| Formula | Symmetry | Theory | Mean electron mass [electron masses] |
|---|---|---|---|
| Sc3InN4 | Cmmm | DFT (PBE) | 0.30 |